Calculations on a (010) slab of orthorhombic PbSi2Ge3 (space group Imm2, orthorhombic) (t_film = 6.1 Å) with AM05 yield a work function of 5.22 eV.